DFT results

Formula  Case  Functional  Remark  Result
I2* → 2 I* on the Si-terminated (111) surface of CoSi2  -  rev-vdW-DF2  not checked against measurements  reaction energy with each species adsorbed separately -1.68 eV
bare W(110) slab  tricarbonyl(cycloheptatriene)molybdenum adsorbed on a full inhibitor layer of aniline (bound by aniline → C6H6N* + ½ H2; 2.0 per nm²), 1.48 nm² of surface per supercell  transition-state theory on rev-vdW-DF2//r2SCAN+rVV10  not checked against measurements; with estimated vibrations  activation energy for molecular desorption from the Arrhenius equation at 250 °C 1.12 eV; 150 °C rate constant for desorption as the intact molecule, as log10(k/s⁻¹) 8.3; 250 °C rate constant for desorption as the intact molecule, as log10(k/s⁻¹) 10.8; 350 °C rate constant for desorption as the intact molecule, as log10(k/s⁻¹) 12.6
hydrogen–vacancy complex (one H in V_O) in low-density amorphous InGaZnO4 with ρ = 5.53 g/cm³  -  HSE06  a learned potential made the glass; not checked against measurements; the RPA puts such levels lower in energy; some of its traps are shallow in r2SCAN, and may ionise in a larger cell  standard deviation of the (+1/-1) charge transition level over sites 0.28 eV; SD of the (+1/-1) CTL over sites, with any downhill hop taken in both charge states 0.25 eV
silicon-doped wurtzite GaN (12.5% of the cation sites) with 4.17% compensating cation vacancies  0 GPa, Ga40Si6N48 quasirandom supercell, single configuration  r2SCAN+rVV10  -  effective coordination number (ECN) of Ga 4.0; mean bond length at Ga sites 1.937 angstrom; effective coordination number (ECN) of Si 3.8; mean bond length at Si sites 1.759 angstrom; effective coordination number (ECN) of N 3.7; mean bond length at N sites 1.903 angstrom
a rearranged form of fluorinated wurtzite ZnO(10-10), with F, after adsorbing 3.0 HF per nm²  1.34 nm² cell  r2SCAN+rVV10  a rebuilt layer, which a real surface needn't reach; from a provisional projection  mean ICOHP of the intact O–Zn back bonds before modification, for surface O bonded to 1 H of the added atoms -2.38 eV; mean ICOHP of the intact O–Zn back bonds after modification, for surface O bonded to 1 added H -1.70 eV
rutile SnO2  point defect Al_i, atoms exchanged with reservoirs of the pure elements  rev-vdW-DF2 with HSE06 band edges  a lower state may be missing; an unsure finite-size correction; not checked against measurements  formation energy (EF = Eg/2) -5.01 eV; q minimizing the formation energy E_f(q) at EF = Eg/2 above the VBM 3 e
gas-phase ion-pair formation e⁻ + Ir(acac)(C2H4) → Ir(acac)⁻ + C2H4⁺ + e⁻  acac: acetylacetonato  ωB97M-V//ωB97X-D3(BJ)  not checked against measurements; a ground state's spin is unsure  thermochemical threshold Eth(0 K) 11.98 eV
cerium-doped HfO2 in the polar Pca2_1 phase, Ce on 6.25% of cation sites  (111) film, -2% biaxial strain, Hf30Ce2O64 SQS cell, single domain, axis 1 = long axis, axis 3 ∥ P (fluorite reference)  r2SCAN+rVV10  -  e33 (clamped-ion) 0.63 C m⁻²; internal-relaxation part of the piezoelectric stress coefficient e33 -2.44 C m⁻²; clamped-ion elastic constant C33 469 GPa
the reaction CCN* → CN* + C* on Al-terminated Al3Ta(110)  -  optB88-vdW//rev-vdW-DF2  the same calculation in rev-vdW-DF2 missed its lab check; the saddle has no imaginary mode on a rigid slab; the barrier may be too low, as DFT didn't follow the whole path  Ea from the adsorbed reactant 2.04 eV
the gas-phase reaction RuF5 + SiH4 → RuHF4 + SiH3F  -  ωB97M(2)//PBE0-D3(BJ)  not checked against measurements; the reactants first form a complex; oxidative addition wasn't searched  one-step activation enthalpy at 298 K relative to the separated reactants -47.6 kJ mol⁻¹
Cl on O's site in amorphous In-Ga-Zn oxide (In:Ga:Zn = 1:3:2)  at an O site originally bonded to Ga at 1.84 Å, Ga at 1.85 Å, Zn at 1.99 Å, Fermi level at the conduction band minimum, against ½Cl2 and ½O2  HISS  a learned potential made the glass; not checked against measurements; one site in one model; includes a lasting rearrangement of the glass  formation energy at charge -1 2.69 eV
the intermediate in the aqueous oxidation of the Si-H bond of Si(OSiH3)3-H (a cluster model of silicon's native oxide) by peracetic acid  3 further explicit waters, etchant at 1 mol/L, multistep oxidation; at this point: adduct  B3LYP-D4/C-PCM  -  r(Si–H_leaving) 1.487 angstrom